bare Ir(111) versus amorphous Si3N4 with 4.3 NH2 and 4.3 NH per nm², initial uptake of MoF6 with no inhibitor, precursor at 10 Pa by transition-state theory on optB88-vdW//r2SCAN+rVV10 (no better than guessing on published processes) (remark: r2SCAN+rVV10 missed its lab check on sticking probabilities; first steps on ideal surfaces, not a film's selectivity; one patch of a glass that a learned potential made; the limits are for a further step that takes 1 s or no time; the slab has a lower form; this approach missed its lab check on selectivity; uptake on Ir(111) is rough) -> lower bound on the base-10 logarithm of the uptake rate on Ir(111) relative to Si3N4 at 250 °C -14.2, lower bound on the base-10 logarithm of the uptake rate on Ir(111) relative to Si3N4 at 400 °C -13.2, lower bound on the base-10 logarithm of the uptake rate on Ir(111) relative to Si3N4 at 550 °C -13.8, upper bound for the uptake rate on Ir(111) relative to that on Si3N4, as log10, at 250 °C -2.3, upper bound for the uptake rate on Ir(111) relative to that on Si3N4, as log10, at 400 °C -1.3, upper bound for the uptake rate on Ir(111) relative to that on Si3N4, as log10, at 550 °C -0.8